Computed values

Within DFT-PBEsol, Be3MgSeTe3 (R3m) (-0.8% uniaxial strain along [0001]) is found to have an energy relative to the unstrained cell of 0.517 meV/atom and a uniaxial stress, positive in tension of -0.894 GPa. HfSnSe2Te2 (P-3m1) was studied in rVV10, where its lowest optical phonon at the zone centre (negative if imaginary) equals 22.08 cm⁻¹.